DFT results

ZrO2(-111) (monoclinic, clean surface), surface O atom (bonded to 3 Zr, and to Hf of the adsorbate; 0.3 Å below the adsorbate-free surface's top heavy atom) beside intact adsorbed HfI4, adsorbed at a surface density of 0.75 × 10¹⁴ per cm² | r2SCAN+rVV10 | shortest O–Zr bond 2.12 Å | longest O–Zr bond length 2.76 Å | distance from surface O to the bonded Hf atom of the adsorbate 2.10 Å